We ran optB88-vdW on an ultrathin sheet of In1 Sb5 Se4 Te5 (remark: doubtful) and found that its ionization potential is 5.20 eV. When a (100)-oriented surface of Mg1 Te3 Zn2 in I-4m2, No. 119 (4.4 Å thick) is calculated with DFT (r2SCAN), the ionization potential is 5.78 eV. We ran DFT (r2SCAN) on a (100)-oriented surface of Ga3 In2 Sb5 in I-4m2, No. 119 (8.9 Å thick) and found that its ionization potential is 4.69 eV. When a (010)-oriented surface of F6 Sr1 Zn2 in C2/m, No. 12 (4.0 Å thick) is calculated with HISS, the ionization potential is 10.13 eV. When a (110)-oriented surface of O6 Sn1 Ta2 in C2/m, No. 12 (14.1 Å thick) is calculated with DFT-PBEsol, the ionization potential is 5.49 eV. When an ultrathin sheet of In1 S3 Sc1 in Cmc2<sub>1</sub>, No. 36 (1L) is calculated with r2SCAN+D3(BJ), the ionization potential is 6.87 eV. We ran DFT (LDA) on a sheet of ZrSnSe4 in P21/m (2 layers) and found that its ionization potential is 6.01 eV. We ran HSE12s on a (001)-oriented surface of C3 Mo1 Ti3 in Cmcm, No. 63 (4.3 Å thick) and found that its ionization potential is 3.98 eV. When a (100)-oriented surface of Mg1 Sb2 Sr2 in Cmc2<sub>1</sub>, No. 36 (4.7 Å thick) is calculated with SCAN+rVV10, the ionization potential is 3.84 eV. When a (11-20)-oriented surface of Cl2 K1 Tl1 in R3m, No. 160 (8.7 Å thick) is calculated with mBEEF, the ionization potential is 6.10 eV. We ran DFT-PBEsol on the (10-10) surface of SiSn in P-3m1 (14.7 Å film, hydrogen-capped) and found that its ionization potential is 4.39 eV. We ran DFT-PBEsol on a (11-20)-oriented surface of Al2 In3 Sb5 in R3m, No. 160 (4.5 Å thick) and found that its ionization potential is 4.96 eV.